DFT results

Crystal & Case & Theory & Remark & ΔE_elec (doublet − quartet) [eV] \\
\hline
gaseous Mo(iPrCp)2⁺ & quartet, cation of: bis(isopropylcyclopentadienyl)molybdenum & ωB97M-V//ωB97X-D3(BJ) & - & 0.25 \\
gaseous ReO2 & name: rhenium dioxide & PBE0-D3(BJ)//ωB97X-D3(BJ) & the doublet is spin-contaminated, so the true gap may differ much & 0.30 \\